According to RPA@r²SCAN, CdHg3S4 [Pm-3m] (remark: doubtful: the cell and its end members may not have kept one structure) has an energy of mixing from CdS and HgS in the Fm-3m structure of 8.527 meV/atom.